InP (F-43m): calculated and measured properties

Lattice thermal conductivity at 300 K. Calculations give 67.03 W/(m K) with Boltzmann equation in PET-MAD, on a structure that the potential relaxed and DFT didn't, by the Boltzmann equation in a learned potential. Measurements give 70 W/(m K) (thermal conductivity, zincblende, 298 K), 68 W/(m K) (thermal conductivity, zincblende, 298 K) and 67 W/(m K) (thermal conductivity, 298 K).